{"formula": "the reaction Ru(cyclo[CCHCHCHCH])(Cp)* → Ru(Cp)* + cyclo[CCHCHCHCH]* on Ru(10-11)", "xc": "RPBE//rev-vdW-DF2", "remark": "this method puts whole depositions too far uphill", "reaction energy with each species adsorbed separately [eV]": -0.11}
{"formula": "clean W(110)", "case": "reaction AlCl3 → AlCl2* + Cl*, supercell area of 1.13 nm²", "xc": "optB88-vdW//r2SCAN+rVV10", "remark": "not checked against measurements", "ΔE_rxn (separated reactants → adsorbed products, surface annealed) [eV]": -2.68}
{"formula": "the reaction CH3NH2* → CH3NH* + H* on Mo(111)", "xc": "optB88-vdW//rev-vdW-DF2", "remark": "not checked against measurements", "reaction energy with each species adsorbed separately [eV]": -0.68}
{"formula": "AlH(CH3)2Cl* → AlH(CH3)Cl* + CH3* on Al-terminated RuAl(100)", "xc": "RPBE//rev-vdW-DF2", "remark": "this method puts whole depositions too far uphill", "reaction energy with each species adsorbed separately [eV]": -0.28}
{"formula": "the reaction CH2CHCHC* → CHCHCHC* + H* on Si-terminated hexagonal MoSi2(10-11)", "xc": "RPBE//rev-vdW-DF2", "remark": "not checked against measurements", "reaction energy with each species adsorbed separately [eV]": 0.03}
{"formula": "SiH4(ads) → SiH3(ads) + H(ads) on Rh(111) at a Si precoverage of 9.9 nm⁻²", "case": "A = 1.01 nm²", "xc": "RPBE//rev-vdW-DF2", "remark": "not checked against measurements", "reaction energy with each species adsorbed separately [eV]": -0.94}
{"formula": "otherwise clean Si(001)-2×1, with its top two layers of Ge", "case": "reaction Cl* + H* → HCl(g) (recombinative desorption) at neighbouring atoms of two dimers in one row (Ge-Cl and Ge-H), surface supercell of 2.36 nm²", "xc": "r2SCAN+rVV10", "remark": "not checked against measurements; a state with two lone dangling bonds may have a lower, spin-polarized form", "energy of reaction to the separated products [eV]": 1.72, "ΔE_rxn (adsorbed products, before desorption) [eV]": 1.27, "desorption energy of the gas-phase product [eV]": 0.44}
{"formula": "the reaction CH3CH2I* → C2H5* + I* on Co(0001)", "xc": "r2SCAN+rVV10//rev-vdW-DF2", "remark": "not checked against measurements", "reaction energy with each species adsorbed separately [eV]": -1.60}
{"formula": "conversion of adsorbed cyclic CCCHCHCH into adsorbed CCHCHCHC on TaSi2(10-12) with Si termination", "xc": "r2SCAN+rVV10//rev-vdW-DF2", "remark": "not checked against measurements; the surface itself rearranges", "reaction energy with each species adsorbed separately [eV]": 0.10}
{"formula": "a-Al2O3 with an OH site density of 7.2 sites/nm²", "case": "reaction acetone → C3H5O* + H* (as an enolate), supercell area of 1.11 nm²", "xc": "ωB97M-V//r2SCAN+rVV10", "remark": "not checked against measurements; one patch of a glass that a learned potential made; other bonds change too; the slab has a lower form", "ΔE_rxn (separated reactants → adsorbed products, surface annealed) [eV]": -0.72}
{"formula": "the reaction Ir(acac)(CO)2* → Ir(acac)(CO)* + CO* on Al/Ir-terminated IrAl(110)", "case": "acac: acetylacetonate", "xc": "RPBE//rev-vdW-DF2", "remark": "this method puts whole depositions too far uphill", "reaction energy with each species adsorbed separately [eV]": -0.02}
{"formula": "Ta(NH)Br4(ads) → TaNBr4(ads) + H(ads) on ε-TaN(10-11) (N termination)", "xc": "optB88-vdW//rev-vdW-DF2", "remark": "this method puts whole depositions too far uphill", "reaction energy with each species adsorbed separately [eV]": -0.92}